| Crystal | Functional | n-type SBH [eV] |
|---|---|---|
| fluorite-structured BaF2(111)–Cr(110) interface | r2SCAN+rVV10 with HSE06 band edges | 2.46 |